Simulation summary

At the r2SCAN+rVV10//rev-vdW-DF2 level, the elementary step cyclo[CH(O)CHCHCHCHCH]* + O* -> cyclo[CCHCHCH(O)CHCH]* + OH* on the Mo(110) surface (remark: the same calculation in rev-vdW-DF2 missed its lab check) shows an activation barrier from the separately adsorbed reactants of 1.80 eV. At the r2SCAN+rVV10//rev-vdW-DF2 level, CH2CHCCH2* + O* → CH2CCHCH* + OH* on Ru(10-15) (remark: the same calculation in rev-vdW-DF2 missed its lab check) shows an activation barrier from the separately adsorbed reactants of 1.56 eV. At the optB88-vdW//rev-vdW-DF2 level, the reaction HCl* + O* → OH* + Cl* on Al/Co-terminated CoAl(110) (remark: the same calculation in rev-vdW-DF2 missed its lab check) shows an activation barrier from the separately adsorbed reactants of 0.01 eV. According to optB88-vdW//rev-vdW-DF2, the reaction Ni(CH2CHCH2)(Cp)* + H* → Ni(CH2CHCH2)* + CpH* on Ni-terminated δ-Ni2Si(100) (axes b < a < c) (remark: the same calculation in rev-vdW-DF2 missed its lab check) has an activation barrier from the separately adsorbed reactants of 0.66 eV. At the RPBE//rev-vdW-DF2 level, the elementary step acac* + H2O* -> Hacac* + OH* on the Ir(111) surface (Hacac: acetylacetone (enol), acac: acetylacetonate) (remark: the top lies below the separated reactants or products) shows an activation barrier from the separately adsorbed reactants of 0.34 eV. According to optB88-vdW//rev-vdW-DF2, the reaction RhCp(CO)2* + O* → Rh(cyclo[CCHCHCHCH])(CO)2* + OH* on Rh(111) precovered with 10.2 O per nm² (surface cell area 1.57 nm²) (remark: the same calculation in rev-vdW-DF2 missed its lab check on clean surfaces' barriers) has an activation barrier from the separately adsorbed reactants of 1.99 eV. According to rev-vdW-DF2, the reaction CuCl* + H* → Cu* + HCl* on Al-terminated θ-CuAl2(001) (remark: this method missed its lab check; a lower minimum lies just before the saddle) has an activation barrier from the separately adsorbed reactants of 1.60 eV. At the rev-vdW-DF2 level, the elementary step H2O2* + iPr-amd* → OOH* + HiPr-amd* over Cu(111) (HiPr-amd: N,N'-diisopropylacetamidine, iPr-amd: N,N'-diisopropylacetamidinate) (remark: this method missed its lab check) shows an activation barrier from the separately adsorbed reactants of 0.10 eV. At the RPBE//rev-vdW-DF2 level, the reaction SiCH3* + H* → CH4* + Si* on Si-terminated tetragonal MoSi2(112) precovered with 14.5 O per nm² (surface cell area 1.24 nm²) (remark: the surface itself rearranges; the layer rearranges into a higher form than its reference, and a lower one may exist; the layer has a lower arrangement that the search missed; may include a further rebuilding of the surface; a lower minimum lies just before the saddle) shows an activation barrier from the separately adsorbed reactants of 1.74 eV. According to optB88-vdW//rev-vdW-DF2, the reaction Ti(NH)Cl4* + H* → Ti(NH)Cl3* + HCl* on N/Ti-terminated TiN(100) (remark: the same calculation in rev-vdW-DF2 missed its lab check; only an estimate, as no saddle converged; a reactant or product has no intact minimum) has an activation barrier from the separately adsorbed reactants of 1.54 eV. At the rev-vdW-DF2 level, the reaction of adsorbed AlH3Br with adsorbed WBr4 to form adsorbed WHBr4 and AlH2Br on W(110) (remark: this method missed its lab check; the path may rise further; only an estimate, as no saddle converged; a reactant or product has no intact minimum) shows an activation barrier from the separately adsorbed reactants of 0.65 eV. According to optB88-vdW//rev-vdW-DF2, the reaction Al(CH3CH(CH2)CH3)3Cl* + RuCl(CO)3* → Al(CH3CH(CH2)CH3)2Cl* + Ru(CH3CH(CH2)CH3)Cl(CO)3* on Al-terminated RuAl(100) (remark: the same calculation in rev-vdW-DF2 missed its lab check; a much lower path may exist) has an activation barrier from the separately adsorbed reactants of 1.84 eV. According to rev-vdW-DF2, the surface reaction TiF4* + AlH2* → AlH2F* + TiF3* on the Al-terminated γ-TiAl(110) surface (remark: this method missed its lab check) has an activation barrier from the separately adsorbed reactants of 0.65 eV. At the optB88-vdW//rev-vdW-DF2 level, the reaction N2H4* + Cl* → NH2NH* + HCl* on N-terminated ε-TaN(10-11) (remark: the same calculation in rev-vdW-DF2 missed its lab check; probably too high; only an estimate, as no saddle converged; a reactant or product has no intact minimum) shows an activation barrier from the separately adsorbed reactants of 1.92 eV. According to RPBE//rev-vdW-DF2, the reaction TaBr5* + AlH3* → AlH3Br* + TaBr4* on the Al-terminated Al3Ta(110) surface has an activation barrier from the separately adsorbed reactants of 1.11 eV. According to RPBE//rev-vdW-DF2, the reaction Ni(tmeda)Cl* + AlH(CH3)2Cl* → NiH(tmeda)Cl* + Al(CH3)2Cl* on Al/Ni-terminated NiAl(110) (tmeda: tetramethylethylenediamine) (remark: an earlier saddle may be higher; further bonds break past the saddle) has an activation barrier from the separately adsorbed reactants of 0.35 eV. At the r2SCAN+rVV10//rev-vdW-DF2 level, CH2CO* + O* → CHCO* + OH* on Ni(111) (remark: the same calculation in rev-vdW-DF2 missed its lab check) shows an activation barrier from the separately adsorbed reactants of 0.98 eV. At the RPBE//rev-vdW-DF2 level, the Langmuir–Hinshelwood step Al(N(CH3)2)* + H* → Al* + HN(CH3)2* on Al3Sc(111) (Al/Sc termination) (remark: the saddle is only one stage's, and another may be higher; a lower path, on which other bonds change too, may exist; DFT didn't follow the whole path) shows an activation barrier from the separately adsorbed reactants of 1.66 eV. At the rev-vdW-DF2 level, the reaction TiF* + H* → Ti* + HF* on Si-terminated C49-TiSi2(021) (axes a < c < b) (remark: this method missed its lab check; only an estimate, as no saddle converged) shows an activation barrier from the separately adsorbed reactants of 2.85 eV.